{"formula": "isolated slab with 6 metal-atom layers built from bulk P21/c HfO2 in the (001) orientation", "case": "HF adsorbed on both faces, 2 per 26 Å² on each", "xc": "r²SCAN+rVV10", "remark": "not checked against measurements; sensitive to the arrangement of H", "percent change in the distance between cation planes 1 and 2 with respect to the bulk (counting from the side with the higher vacuum level) [%]": 0.8, "percent change in the distance between cation planes 2 and 3 with respect to the bulk (counting from the side with the higher vacuum level) [%]": 0.1, "percent change in the distance between cation planes 3 and 4 with respect to the bulk (counting from the side with the higher vacuum level) [%]": 0.0, "percent change in the distance between cation planes 4 and 5 with respect to the bulk (counting from the side with the higher vacuum level) [%]": -0.2, "percent change in the distance between cation planes 5 and 6 with respect to the bulk (counting from the side with the higher vacuum level) [%]": 1.0}
{"formula": "freestanding ZrO2 membrane with (112) faces and 8 cation layers, derived from the tetragonal P42/nmc polymorph", "case": "clean surfaces, biaxial strain ε = -3%, indices of the 3.6 × 3.6 × 5.2 Å bulk cell", "xc": "r²SCAN+rVV10", "remark": "this method missed its lab check; it may have no barrier to the lower form; only metastable", "(d_1,2 − d_bulk)/d_bulk for cation planes numbered from the surface (mean over both sides of the slab) [%]": -13.3, "(d_2,3 − d_bulk)/d_bulk for cation planes numbered from the surface (mean over both sides of the slab) [%]": 4.4, "(d_3,4 − d_bulk)/d_bulk for cation planes numbered from the surface (mean over both sides of the slab) [%]": 1.0, "(d_4,5 − d_bulk)/d_bulk for cation planes numbered from the surface (mean over both sides of the slab) [%]": -2.6}
{"formula": "Pbcn Hf0.5Zr0.5O2 (100) slab in vacuum (6 cation layers)", "case": "clean film at a biaxial strain of -1.5%, Hf planes alternating with Zr planes, indexed to a 4.9 × 5.7 × 5.2 Å bulk cell", "xc": "r²SCAN+rVV10", "remark": "this method missed its lab check; it may have no barrier to the lower form; only metastable", "percent change in the distance between cation planes 1 and 2 with respect to the bulk (counting from the side with the higher vacuum level) [%]": -0.3, "percent change in the distance between cation planes 2 and 3 with respect to the bulk (counting from the side with the higher vacuum level) [%]": 0.6, "percent change in the distance between cation planes 3 and 4 with respect to the bulk (counting from the side with the higher vacuum level) [%]": -1.5, "percent change in the distance between cation planes 4 and 5 with respect to the bulk (counting from the side with the higher vacuum level) [%]": 3.2, "percent change in the distance between cation planes 5 and 6 with respect to the bulk (counting from the side with the higher vacuum level) [%]": -11.7}